Simulation summary

Formula	Symmetry	Theory	Result
In2SbBi	P-4m2	DFT (PBEsol)	frequency of the lowest Γ-point optical mode (negative values denote imaginary frequencies) 26.21 cm-1; lattice thermal conductivity perpendicular to the c axis at 300 K 4.588 W m⁻¹ K⁻¹
NbRuPtPd	#47	SCAN	mean density of states in a window of roughly ±0.2 eV centred on E_F 0.665 states/eV per atom; average electron speed at the Fermi level 3.576 10⁵ m/s